aluminum arsenate (C222_1, orthorhombic) was studied in GLLB-SC, where its harmonic mean of the directional hole effective masses equals 3.575 mₑ.